First-principles data

[r²SCAN] Rb3Na2GaF9 (space group P-3m1): NN Ga–F separation = 1.90 angstrom, NN Na–F separation = 2.23 angstrom, NN Rb–F separation = 2.96 angstrom